DFT results

crystal  symmetry  system  theory  result
Hf4Mo  P2_13  no spin  r²SCAN  ρ 12.85 g/cm^3; E_coh per atom 6.13 eV atom⁻¹; electronic DOS g(EF) 1.289 per eV per atom
Si3BN5  P-3  -  r²SCAN  ρ 2.96 g/cm^3; E_compound − E_competing phases 54 meV atom⁻¹; E_coh per atom 6.15 eV atom⁻¹
LaBiO4  C2/c  -  r²SCAN  magnetic moment per atom 0.0 μB/atom
Sr5GeP2  P2_1/c  -  r²SCAN  volume per atom 33 Å³ per atom